Computed values

When CdMnSn [P4/nmm] is calculated with HISS (remark: not the ground state), the calculated band gap is 0.00 eV.

When Zn3Ni2CoZr3 [P-62m] is calculated with hybrid DFT (HSE06), the formation energy is -0.34 eV per atom.

When FeV2 [C2/c] (on the lattice of Mn2Fe) is calculated with DFT (PBEsol), the calculated band gap is 0.00 eV.

When CoNi2Fe3 [C2/m] is calculated with DFT (LDA), the density of states within about 0.4 eV of the Fermi level is 1.377 states/eV per atom, the spin polarisation near the Fermi level is 6.15 % and the largest spin moment on one atom is 2.292 μB.